TaC in #225, Li_Ta; optB86b-vdW on r²SCAN geometries (remark: not checked against measurements; may not be converged with the cell's size); solution energy (against bulk Li and bulk Ta): 1.57 eV
isolated Mg⁰–Kr⁰ atom pair, for the lowest-energy unrestricted determinant found; scalar-relativistic CCSD(T) (remark: unlike r2SCAN's); net number of unpaired spins (0.3 Å apart): 2; net number of unpaired spins (0.35 Å apart): 2; net number of unpaired spins (0.4 Å apart): 2; net number of unpaired spins (0.45 Å apart): 2; net number of unpaired spins (0.5 Å apart): 2; net number of unpaired spins (0.6 Å apart): 2
isolated Xe⁰–Re⁰ atom pair, lowest electronic state found, classical scattering, repulsive part of the potential, vs. center-of-mass energy; scalar-relativistic Hartree-Fock (remark: not checked against measurements); momentum-transfer cross section (at 100 eV): 6.11 Å²; momentum-transfer cross section (at 300 eV): 3.89 Å²; momentum-transfer cross section (at 1000 eV): 2.20 Å²; momentum-transfer cross section (at 3000 eV): 1.23 Å²
adsorbate-free Cu (111) facet, C atom (bonded to 3 H and N; one of 2 alike) of intact adsorbed Me2NNH2, adsorbed at a surface density of 1.14 × 10¹⁴ per cm²; r²SCAN ΔSCF on r²SCAN+rVV10 geometries (remark: not checked against measurements; the hole is probably overscreened in this small cell); core-level C 1s binding-energy shift (relative to C bonded to 3 H and N in gaseous Me2NNH2, after adding the adsorbate-free surface's work function): -0.24 eV; final-state (screening) part of the C 1s shift (relative to C bonded to 3 H and N in gaseous Me2NNH2, after adding the adsorbate-free surface's work function): -2.23 eV
reaction SiH2(SiH3)-SiH3 + H3PO4 (Si-Si cleavage, aqueous, Si cluster model), 3 additional explicit water molecules, 1 M etchant, direct pathway without adduct formation; LC-ωPBE-D3(BJ)/SMD//B3LYP-D4 (remark: this method missed its lab check; the change with temperature is unreliable); log10 of the Eyring rate per bond in s⁻¹ (80 °C, 1 mol/L of etchant): -9.8; log10 of the Eyring rate per bond in s⁻¹ (160 °C, 1 mol/L of etchant): -7.4
amorphous SiO2 with 4.1 OH per 100 Å² of surface, reaction O-H* + InCp → O-In* + CpH (InCp = (cyclopentadienyl)indium) at a full inhibitor layer of (dimethylamino)trimethylsilane (bound by SiMe3(NMe2) + H* → SiC3H9* + C2H7N; 2.8 per nm²), less one molecule per cell,, lateral cell area: 1.45 nm²; r²SCAN+rVV10 (remark: one patch of a glass that a learned potential made; the slab has a lower form); reacting H-C distance at the transition state: 1.40 Å; reacting In-O distance at the transition state: 2.29 Å; reacting O-H distance at the transition state: 1.24 Å; reacting In-C distance at the transition state (shortest of 5): 2.79 Å; reacting In-C distance at the transition state (longest of 5): 3.45 Å
AlBr2Cl adsorbed on an aluminum-terminated γ-TiAl(110) slab; rev-vdW-DF2 (remark: this method missed its lab check on binding energies); harmonic free energy of adsorption at 10 Pa (200 °C): -0.76 eV; harmonic free energy of adsorption at 10 Pa (300 °C): -0.50 eV; harmonic free energy of adsorption at 10 Pa (400 °C): -0.24 eV
diamond cubic Si, Al_Si-C_i pair, charge 0, spin 1/2, about C2v symmetry, nucleus: Si with 4 Si at 2.34 to 2.36 Å, 5.26 Å from the atom with the most spin, mean of 4 alike; PBEsol on HSE06 geometries; net spin on the atom (in its Voronoi cell): 0.013 electrons
HfF4 (amorphous), reaction Hf(NMe2)* + 3 F* → Hf vacancy + HfF3(NMe2)(g) at a top Hf atom (originally bonded to 6 F), lateral cell area of 1.39 nm²; HSE06-D3(BJ)//r²SCAN+rVV10 (remark: not checked against measurements; one site of one small amorphous model); desorption energy of the etch product: 3.04 eV
amorphous InGaZnO4 with 6.9×10¹⁴ OH/cm², reaction O-GaMe2* + H2O → O-GaMe(OH)* + CH4 (co-reactant's ligand exchange; following O-H* + GaMe3 → O-GaMe2* + CH4; the grafted Ga is bonded to two O of the surface), 1.16 nm² slab cell; r²SCAN+rVV10 (remark: not checked against measurements; one patch of a glass that a learned potential made); adsorption energy before reaction (negative if bound): -1.04 eV; reaction energy (from the separated reactants to the separated products, at the best site found): -1.33 eV
tetragonal (P42/nmc) phase of Hf0.5Zr0.5O2 doped with Sc on 6.25% of cation sites, with 1.56% of the O sites vacant for charge compensation, on a (001) polar-phase template at -2% epitaxial strain, in its own energetically favored orientation, one Hf15Zr15Sc2O63 quasirandom configuration; DFT-LDA (remark: not checked against measurements); mean optical permittivity: 5.39
Ti at the Σ7 (321)[-111] symmetric tilt grain boundary in fcc Ir, substituting on the most compressed Ir site, one solute atom per 0.83 nm²; r2SCAN meta-GGA (remark: this method missed its lab check); segregation energy from a substitutional site in bulk Ir (negative if bound): 0.12 eV
a free-standing (110) film of 5 cation layers cut from cubic (Fm-3m) HfO2, bare, held to its symmetry; LDA on r²SCAN+rVV10 geometries (remark: not checked against measurements; keeps its phase only while its symmetry is held); surface energy (mean of both faces): 1.85 J/m2; energy relative to the bulk monoclinic (P21/c) phase: 993.7 meV per cation; magnitude of the difference between its faces' vacuum levels: 0.00 eV
O interstitial in amorphous In-Ga-O (In:Ga = 2:1), at a site where it rests at charge 0 as a peroxide ion, with O bonded to In at 2.14 Å, In at 2.15 Å, and O bonded to In at 2.27 Å, In at 2.28 Å, In at 2.63 Å, Fermi level at the conduction band minimum, against ½O2; r2SCAN meta-GGA (remark: a learned potential made the glass; not checked against measurements, and a related check on crystals missed; a single hole may be bound too weakly; one site in one model; a lower form of another sort isn't counted); formation energy (charge -1): 0.46 eV
gaseous MoCl3(OiPr)2; ωB97M-V//PBE0-D3(BJ); ground-state spin multiplicity: 2
indium gallium oxide (amorphous, 1 In per 1 Ga), In atom (neighbours O at 2.05, 2.15, 2.17, 2.21 and 2.21 Å; nearest metal Ga at 2.96 Å; 4.2 Å from the defect) at an O vacancy (charge +1; the missing O was bonded to 2 In and 1 Ga; nearest metals In at 2.0 Å, In at 3.0 Å, Ga at 3.1 Å, Ga at 3.2 Å and Ga at 3.3 Å); HSE06 on r²SCAN geometries (remark: a learned potential made the glass; this form is never the stable one in HSE06); net s spin on the atom (in its PAW sphere): 0.002 electrons; net p spin on the atom (in its PAW sphere): 0.001 electrons; net d spin on the atom (in its PAW sphere): 0.000 electrons
thermal ALD of Mo on Mo(110) from Mo(N(CH3)2)4, then O3, then H2, doses: 10 Pa for 2 s then 100 Pa for 10 s then 100 Pa for 10 s, with 5 s purges; a mean-field microkinetic model on RPBE//rev-vdW-DF2 (worse than guessing on published processes) (remark: this model missed its lab check; the model has no sink for the precursor's carbon, so any that stays limits growth; saturation is unsure, as dense layers rebuild the surface; no growth of Mo; that may be false, as this functional puts deposition too far uphill); net Mo growth per cycle (400 °C): 0.00 atoms/nm²
wurtzite Zn0.67Mg0.33O with 2.08% uncompensated vacancies on the oxygen sublattice, cell and ions relaxed to zero stress, single Zn32Mg16O47 SQS cell; r2SCAN meta-GGA (remark: the same calculation in r2SCAN+rVV10 missed its lab check); optical permittivity perpendicular to c: 3.74; optical permittivity along c: 3.81
the gas-phase dissociation TaHCl3⁻ → TaHCl2⁻ + Cl; ωB97M-V//ωB97X-D3(BJ) (remark: not checked against measurements; a ground state's spin is unsure); dissociation energy at 0 K: 5.23 eV
indium gallium oxide (amorphous, 1 In per 5 Ga), Ga atom (neighbours O at 1.82, 1.87, 1.90 and 1.92 Å; nearest metal Ga at 2.80 Å; 2.12 Å from the defect) at an O vacancy (charge +2; the missing O was bonded to 3 Ga; nearest metals Ga at 1.7 Å, Ga at 2.1 Å, Ga at 2.2 Å, Ga at 2.4 Å and Ga at 3.2 Å); r²SCAN ΔSCF (remark: not checked against measurements; a learned potential made the glass; without the cell's charged background, about 0.2 eV higher per unit of positive charge); core-level Ga 2p binding-energy shift (relative to its element's mean in the defect-free film): 0.86 eV
Ni2Al3 in #164, Cu_i; RPBE + defect scattering theory (remark: not checked against measurements); residual resistivity in the dilute limit (averaged over directions): 2.98 μΩ cm per at.%
an isolated pair of neutral Ge and Pb atoms, lowest electronic state found, relative to the separate atoms; scalar-relativistic LDA (remark: not checked against measurements; lacks spin-orbit coupling, which matters here); interaction energy (1.1 Å apart): 132.9 eV; interaction energy (1.2 Å apart): 82.99 eV; interaction energy (1.3 Å apart): 52.01 eV; interaction energy (1.4 Å apart): 32.40 eV; interaction energy (1.5 Å apart): 19.78 eV; interaction energy (1.6 Å apart): 11.58 eV
single Ta atom on S-deficient freestanding monolayer 1H-MoS2, two neighbouring S atoms removed from the top surface; HSE06+rVV10 on r²SCAN+rVV10 geometries (remark: not checked against measurements; from below, a trap on the path costs more to leave; leaving the opening costs more); barrier to pass through the sheet from where it lands (from above): 2.90 eV
the reaction Ru(Me-amd)2* → Ru(CH3NC(CH3)NCH2)(Me-amd)* + H* on Al-terminated RuAl(100), Me-amd: N,N'-dimethylacetamidinate; r²SCAN+rVV10//rev-vdW-DF2 (remark: this method puts whole depositions too far uphill); reaction energy (each species adsorbed separately): 0.15 eV